{"formula": "RbKNaTiOF5", "sg": "Imm2, orthorhombic", "xc": "r2SCAN+D3(BJ)", "remark": "doubtful: the cell and its end members may not have kept one structure", "energy of mixing from K2NaTiOF5 and Rb2NaTiOF5 in the I4mm structure [meV/atom]": 1.944}